compound  symmetry  system  functional  remark  result
alpha-Ti4Bi2O11  -  (11-1) facet  r2SCAN  perhaps lowered by a distortion  surface energy σ 0.67 J m⁻²
SrGe  P212121  -  r2SCAN  -  density ρ 4.65 g/cc; signed distance to the hull of all other phases (positive above) 68 meV atom⁻¹; energy of cohesion 3.49 eV atom⁻¹
AlZnCuPt4Li  P4/mmm, #123  -  RPBE  +0.31 eV on another face  energy of adsorption of H minus that of OH using the Hammer–Hansen–Nørskov revised PBE (RPBE) functional -0.45 eV
α-MnTe  P63/mmc  (10-11) surface  r2SCAN  -  surface energy σ 0.48 J m⁻²